We ran r2SCAN on Cu2AlBSe4 (I-4) and found that its elastic constant C33 is 120.8 GPa, its elastic constant C44 is 53.29 GPa, its Poisson's ratio (Hill average) is 0.291, its longitudinal speed of sound in a polycrystal is 5.132 km/s, its transverse speed of sound in a polycrystal is 2.785 km/s and its elastic Debye temperature is 345.5 K.

We ran PBEsol on MoTi₃C₄ (I4/mmm) and found that its elastic constant C33 is 633.7 GPa, its elastic constant C44 is 193.0 GPa, its Poisson's ratio (Hill average) is 0.206, its longitudinal speed of sound in a polycrystal is 9.852 km/s, its transverse speed of sound in a polycrystal is 5.994 km/s and its elastic Debye temperature is 918.5 K.

We ran PBEsol on TiZrV2Si2 (I4mm) and found that its elastic constant C33 is 336.6 GPa, its elastic constant C44 is 97.88 GPa and its Poisson's ratio (Hill average) is 0.331.

We ran B3LYP on CaInO₆I (P312) and found that its elastic constant C33 is 101.4 GPa, its elastic constant C44 is 36.31 GPa, its Poisson's ratio (Hill average) is 0.287, its longitudinal speed of sound in a polycrystal is 5.535 km/s, its transverse speed of sound in a polycrystal is 3.027 km/s and its elastic Debye temperature is 416.5 K.

We ran HSE06 on Cu₂TiAs₂ (P3̄m1) and found that its elastic constant C33 is 177.1 GPa, its elastic constant C44 is 61.62 GPa, its Poisson's ratio (Hill average) is 0.302, its longitudinal speed of sound in a polycrystal is 5.235 km/s, its transverse speed of sound in a polycrystal is 2.789 km/s and its elastic Debye temperature is 367.9 K.

We ran PBEsol on Ta₂Rh (I4/mcm) and found that its elastic constant C33 is 429.0 GPa, its elastic constant C44 is 73.41 GPa, its Drude plasma energy (mean over directions) is 3.241 eV, its Drude plasma energy (in the basal plane) is 3.093 eV, its Drude plasma energy (along c) is 3.520 eV and its resistivity times mean free path, ρλ (mean over directions) is 15.09 10⁻¹⁶ Ω m².

We ran HSE06 on ordered Ba₀.₅Sr₀.₅ZnSn (P3̄m1) and found that its elastic constant C33 is 49.18 GPa, its elastic constant C44 is 28.46 GPa, its Poisson's ratio (Hill average) is 0.185, its longitudinal speed of sound in a polycrystal is 3.845 km/s, its transverse speed of sound in a polycrystal is 2.390 km/s and its elastic Debye temperature is 252.0 K.

We ran vdW-DF2 on SrCuAsF (P4/nmm) and found that its elastic constant C33 is 58.49 GPa, its elastic constant C44 is 28.77 GPa, its Poisson's ratio (Hill average) is 0.306, its longitudinal speed of sound in a polycrystal is 4.044 km/s, its transverse speed of sound in a polycrystal is 2.136 km/s and its elastic Debye temperature is 262.1 K.